The neutral C_i defect in Pd2AuIn (P4/mmm, tetragonal) (supercell size: 32 atoms, reference: pure elements) was studied in HSE06 (remark: doubtful: it includes the strain energy of another functional's geometry), where its formation energy equals 3.72 eV. The neutral V_Ge defect (site 6 of 9) in ordered Ge0.5625Si0.4375 (Pmm2, orthorhombic) (Ge-rich limit, 32-atom supercell) was studied in PET-OMAD-S (machine-learned potential) (remark: doubtful: a label or description may not fit the structure that was computed), where its formation energy equals 2.33 eV. Within PET-OMat-S (machine-learned potential), a neutral Al interstitial in InAlPSb (P3m1) (36-atom cell, from the pure elements) is found to have a formation energy of 1.27 eV. The neutral V_Fe defect in RuFeTe4 (P2/m, monoclinic) (supercell size: 24 atoms, reference: pure elements) was studied in HSE06 (remark: doubtful: it includes the strain energy of another functional's geometry), where its formation energy equals 1.60 eV.